{"compound": "monoclinic HfO2", "space_group": "P21/c", "system": "substitutional titanium on the hafnium site neighboring a lithium interstitial defect, net magnetization 1 μB (q = 0), 2 μB (q = -1)", "method": "HISS", "remark": "the host also self-traps holes; such values missed their lab check", "vertical emission energy if radiative (hole capture at charge -1) [eV]": 4.40, "vertical photoionization energy (hole release from charge 0) [eV]": 6.48}
{"compound": "α-Al2O3", "system": "substitutional silicon on the aluminum site neighboring a hydrogen interstitial defect, net spin moment: 1 μB for charge +1, 0 μB for charge 0, metastable defect configuration for charge 0", "method": "DFT-HSE06", "remark": "one charge is never the lowest (negative U); such energies were too low in their lab check", "vertical emission energy if radiative (electron capture at charge +1) [eV]": 1.24, "vertical photoionization energy (electron release from charge 0) [eV]": 6.06, "vertical emission energy if radiative (hole capture at charge 0) [eV]": 2.05, "vertical photoionization energy (hole release from charge +1) [eV]": 6.87}
{"compound": "β-Ga2O3", "space_group": "C2/m", "system": "substitutional strontium on the gallium site, 6-fold O-coordinated Ga site, mean distance 2.00 Å, total magnetic moment 1 μB for q = 0 and 0 μB for q = -1", "method": "HISS", "remark": "the same atoms are lower as another defect; the host also self-traps holes; such values missed their lab check", "vertical emission energy if radiative (hole capture at charge -1) [eV]": 0.19, "vertical photoionization energy (hole release from charge 0) [eV]": 2.91}
{"compound": "rutile TiO2", "space_group": "P42/mnm", "system": "Os on Ti's site, net spin 2 μB at charge +2 and 3 μB at charge +1", "method": "DD-r2SCAN", "remark": "depends on the cell's size; such values missed their lab check", "vertical emission energy if radiative (electron capture at charge +2) [eV]": 1.35, "vertical photoionization energy (electron release from charge +1) [eV]": 2.95}